Crystal, System, Functional, Average Cd-host bond distance d_avg (surface atomic layer) [Å], Average Cd–host bond length for Cd in the second atomic layer [Å], Mean Cd–host bond distance with Cd in the 3rd atomic layer [Å], Fourth-layer mean Cd–host bond length [Å], Mean distance from cadmium in the sixth atomic layer to its bonded host neighbours [Å]
unpassivated clean GaSb(110) surface, "neutral Cd atom on Ga's site, surface supercell of 1.58 nm²", r²SCAN+rVV10, 2.77, 2.81, 2.75, 2.75, 2.74